Calculated properties

At the transition-state theory on r²SCAN+rVV10 level, the reaction Hf(NMe2)4 → Hf(NMe2)3* + NMe2* (Hf(NMe2)4 = tetrakis(dimethylamido)hafnium) at a full inhibitor layer of dichlorodimethylsilane (bound by SiMe2Cl2 → SiC2H6* + 2 Cl*; 2.0 per nm²) on bare tungsten(110) (1.48 nm² surface unit cell, gas-phase pressure of 10 Pa) (remark: not checked against measurements; the inhibitors move aside, over an unknown barrier; with estimated vibrations) shows a log₁₀ of the Arrhenius prefactor for the surface reaction starting from the adsorbed state, in s⁻¹, at 250 °C of 8.2 and a log10[k(250 °C)/s⁻¹] for the adsorbed precursor state reacting of 1.2. According to transition-state theory on r²SCAN+rVV10, the reaction [C7H5O2]* + Ru(EtCp)2 → EtCp* + [C7H5O2]Ru(EtCp)* (Ru(EtCp)2 = bis(ethylcyclopentadienyl)ruthenium) at a full inhibitor layer of benzoic acid (bound by PhCOOH → C7H5O2* + ½ H2; 1.9 per nm²) on bare ruthenium(0001) (1.57 nm² surface unit cell, gas-phase pressure of 10 Pa) (remark: not checked against measurements; from a constrained structure, not a true saddle; its electronic state is in doubt; with estimated vibrations) has a log₁₀ of the Arrhenius prefactor for the surface reaction starting from the adsorbed state, in s⁻¹, at 250 °C of 12.8 and a log10[k(250 °C)/s⁻¹] for the adsorbed precursor state reacting of -28.7. According to transition-state theory on r²SCAN+rVV10, the reaction O-H* + Mo(NMe2)4 → O-Mo(NMe2)3* + HNMe2 (Mo(NMe2)4 = tetrakis(dimethylamido)molybdenum) at a full inhibitor layer of bis(dimethylamino)dimethylsilane (bound by SiMe2(NMe2)2 + H* → SiC4H12N* + C2H7N; 2.1 per nm²) on amorphous SiO2 with 4.1 OH per nm² (1.45 nm² cell, gas at 10 Pa) (remark: not checked against measurements; from a constrained structure, not a true saddle; one patch of a glass that a learned potential made; the slab has a lower form; the true top may be higher; with estimated vibrations) has a log₁₀ of the Arrhenius prefactor for the surface reaction starting from the adsorbed state, in s⁻¹, at 250 °C of 9.9. According to transition-state theory on r²SCAN+rVV10, the reaction [C4H7O2]* + HfCp(NMe2)3 → NMe2* + [C4H7O2]Hf(C5H5)(NMe2)2* (HfCp(NMe2)3 = (cyclopentadienyl)tris(dimethylamido)hafnium) at a full inhibitor layer of butanoic acid (bound by nPrCOOH → C4H7O2* + ½ H2; 6.1 per nm²) on bare copper(111) (1.48 nm² surface unit cell, gas-phase pressure of 10 Pa) (remark: not checked against measurements; a surface atom is drawn up, over an unknown barrier; from a constrained structure, not a true saddle; with estimated vibrations) has a log₁₀ of the Arrhenius prefactor for the surface reaction starting from the adsorbed state, in s⁻¹, at 250 °C of 12.7 and a log10[k(250 °C)/s⁻¹] for the adsorbed precursor state reacting of -43.7. At the transition-state theory on r²SCAN+rVV10 level, the reaction [C5H4N]* + Mo(CO)6 → [C5H4N]Mo(CO)5* + CO at a full inhibitor layer of pyridine (bound by pyridine → C5H4N* + ½ H2; 4.5 per nm²) on bare TiN(100) (1.78 nm² cell, gas at 10 Pa) (remark: not checked against measurements; from a constrained structure, not a true saddle; its electronic state is in doubt; with estimated vibrations) shows a log₁₀ of the Arrhenius prefactor for the surface reaction starting from the adsorbed state, in s⁻¹, at 250 °C of 10.6 and a log10[k(250 °C)/s⁻¹] for the adsorbed precursor state reacting of -40.6. According to transition-state theory on r²SCAN+rVV10, the reaction Hf(NMe2)4 → C8H23HfN4* + H* (by C-H scission; Hf(NMe2)4 = tetrakis(dimethylamido)hafnium) at a full inhibitor layer of butanethiol (bound by BuSH → C4H9S* + ½ H2; 7.0 per nm²), less one molecule per cell, on bare rhodium(111) (0.99 nm² surface unit cell, gas-phase pressure of 10 Pa) (remark: not checked against measurements; a surface atom is drawn up, over an unknown barrier; from a constrained structure, not a true saddle; r2SCAN+rVV10's magnetism here may be an artefact; the reference layer relaxed to a lower form; with estimated vibrations) has a log₁₀ of the Arrhenius prefactor for the surface reaction starting from the adsorbed state, in s⁻¹, at 250 °C of 8.5 and a log10[k(250 °C)/s⁻¹] for the adsorbed precursor state reacting of -30.1. According to transition-state theory on r²SCAN+rVV10, the reaction Mo(CO)6 → MoC6O6* (in which its C bonds to the surface's O) on pristine amorphous HfO2 (1.19 nm² surface unit cell, gas-phase pressure of 10 Pa) (remark: this method missed its lab check on sticking probabilities; one patch of a glass that a learned potential made) has a log₁₀ of the Arrhenius prefactor for the surface reaction starting from the adsorbed state, in s⁻¹, at 250 °C of 12.5 and a log10[k(250 °C)/s⁻¹] for the adsorbed precursor state reacting of 8.2. According to transition-state theory on r²SCAN+rVV10, the reaction MoO2Cl2 → MoO2Cl* + Cl* at a full inhibitor layer of 1-octanethiol (bound by OctSH → C8H17S* + ½ H2; 5.9 per nm²) on bare molybdenum(110) (1.54 nm² surface unit cell, gas-phase pressure of 10 Pa) (remark: not checked against measurements; from a constrained structure, not a true saddle; the inhibitors move aside, over an unknown barrier; the rate leaves out the wait in a deeper state, so may be far too fast; the top may be a constrained point on the way into the layer; with estimated vibrations) has a log₁₀ of the Arrhenius prefactor for the surface reaction starting from the adsorbed state, in s⁻¹, at 400 °C of 12.2. At the transition-state theory on r²SCAN+rVV10 level, the reaction [C5H4N]* + HfCl4 → Cl* + [C5H4N]HfCl3* at a full inhibitor layer of pyridine (bound by pyridine → C5H4N* + ½ H2; 5.2 per nm²) on distorted cubic TaN(100), bare (1.54 nm² surface unit cell, gas-phase pressure of 10 Pa) (remark: not checked against measurements; from a constrained structure, not a true saddle; its electronic state is in doubt; the ideal slab's distortion is peculiar to this cell; the reference layer relaxed to a lower form; with estimated vibrations) shows a log₁₀ of the Arrhenius prefactor for the surface reaction starting from the adsorbed state, in s⁻¹, at 250 °C of 11.6 and a log10[k(250 °C)/s⁻¹] for the adsorbed precursor state reacting of -26.4.